Simulation summary

[DFT-r2SCAN] LaNb₆Sn₅ (R-3m, #166): interband ε2 (0.5 eV) = 65, interband ε2 (0.75 eV) = 47, interband ε2 (1 eV) = 37, interband ε2 (1.25 eV) = 28, interband ε2 (1.5 eV) = 25, interband ε2 (2 eV) = 19
[DFT-r2SCAN] Ba3Zn4In2 (C2/m): interband ε2 (3 eV) = 8.6, interband ε2 (5 eV) = 4.9